Computed values

| compound | case | theory | remark | result |
|---|---|---|---|---|
| splitting of a free RuF2Cl molecule into neutral RuF2 and Cl fragments | - | ωB97M-V//ωB97X-D3(BJ) | not checked against measurements | bond dissociation energy at 0 K 2.43 eV |
| gaseous TiOI2 | name: diiodooxotitanium | ωB97M-V without VV10//ωB97X-D3(BJ) | - | dipole moment 0.63 D |